With DFT (r2SCAN), we obtain for barium boride (BaB8) (No. 229) a mean atomic volume of 11 A^3/atom.

Calculations on manganese iron indium oxide (MnFeIn2O6) (No. 7) with DFT (r2SCAN) yield a mean atomic volume of 11 A^3/atom.

With r2SCAN+rVV10, we obtain for HgBH3Te (No. 62) a mean atomic volume of 17 A^3/atom.

With DFT (r2SCAN), we obtain for copper gallium oxide (CuGaO3) (No. 12) a mean atomic volume of 10 A^3/atom.